{"formula": "La4PdTl12", "sg": "Im-3m", "xc": "PBEsol, Reuss's bound at 300 K", "Reuss lower bound on the bulk modulus at T = 300 K from GGA-PBEsol [GPa]": 53.7}